First-principles data

## Ga2PSb in P1
TM results
theoretical maximum gap around the Fermi energy: 0.269 eV
theoretical energy gap between occupied and unoccupied states: 0.269 eV